{"formula": "Ba₄CaInAl₅", "sg": "P6̄m2", "xc": "DFT (r2SCAN)", "density of states within about 0.4 eV of the Fermi level [states/eV per atom]": 0.554}
{"formula": "ScAgCr₂O₈", "sg": "I4̄m2", "xc": "PBEsol+DMFT", "largest lasting moment of a d shell in the paramagnet [μB]": 0.000, "largest instantaneous moment of a d shell [μB]": 1.694}
{"formula": "Mg₂AuGa₂", "sg": "C2/m", "case": "Cu dopant on an Au site, 1 of 6 replaced", "xc": "hybrid DFT (HSE06)", "remark": "doubtful: it includes the strain energy of another functional's geometry", "substitution energy [eV]": 0.82}
{"formula": "MgPt₂Ni", "sg": "I4/mmm", "case": "(100) surface, 7.8-Å-thick slab", "xc": "EAM (force field)", "surface energy [J/m²]": 1.59}
{"formula": "KBr2", "sg": "C2/m", "case": "(010) surface, 9.8 Å film", "xc": "DFT (PBEsol)", "computed band gap [eV]": 2.15}
{"formula": "MgH₂OCl₂", "sg": "Pnma", "case": "(100) surface, 4.4-Å-thick slab", "xc": "BLYP", "computed smallest direct gap [eV]": 5.257}
{"formula": "La₂AsSe", "sg": "P4/mmm", "case": "(110) surface, 12.1-Å-thick slab", "xc": "HISS", "remark": "doubtful: it includes the strain energy of another functional's geometry", "surface energy [J/m²]": 0.57}
{"formula": "cesium sodium iron chloride double perovskite", "sg": "Fm3̄m", "case": "(110) surface, 10.9-Å-thick slab", "xc": "DFT (r2SCAN)", "magnetic moment [μB per atom]": 0.50}
{"formula": "Hf₄Co₇Ge₆", "sg": "Im3̄m", "case": "vanadium dopant on a Co site (6-fold site), 7.14% V-doped", "xc": "rMGGAC", "density of states within about 0.4 eV of the Fermi level [states/eV per atom]": 0.473}
{"formula": "Y₂O₂BrI", "sg": "P4mm", "case": "Te dopant on a Br site, 1 of 4 replaced", "xc": "HSE06+D3(BJ)", "substitution energy [eV]": 3.01}
{"formula": "Ru2Si", "sg": "Pnma", "case": "Co substituting for Ru (site 2 of 2), 1 in 16", "xc": "DFT (PBEsol)", "density of states within about 0.4 eV of the Fermi level [states/eV per atom]": 0.799}
{"formula": "Sc₄Ru₃Co", "sg": "I4/mmm", "case": "neutral H in an interstitial position, supercell size: 32 atoms", "xc": "r2SCAN+rVV10+SOC", "density of states within about 0.4 eV of the Fermi level [states/eV per atom]": 0.699}
{"formula": "Pb8SSe7", "sg": "Pmmm", "case": "neutral Pb vacancy (site 4 of 4), 32-atom cell", "xc": "DFT (r2SCAN)", "remark": "doubtful: the moment doesn't fit the electron count, so bands are partly filled on this k-mesh", "net spin moment of the cell [μB]": 0.758, "largest spin moment on one atom [μB]": 0.076}
{"formula": "CaRh2P2", "sg": "I4/mmm", "xc": "DFT (PBEsol)", "density of states within about 0.4 eV of the Fermi level [states/eV per atom]": 0.515}
{"formula": "SrCa2Zn9", "sg": "R-3m", "xc": "SG4", "computed band gap [eV]": 0.00}
{"formula": "ThC", "case": "(001) film, about 8 Å thick, with Nb for the outermost Th", "xc": "hybrid DFT (HSE06)", "computed band gap [eV]": 0.00}